First-principles data

With r2SCAN, we obtain for Mg3SbAs [P3m1] a formation energy from the elements of -0.6 eV atom⁻¹.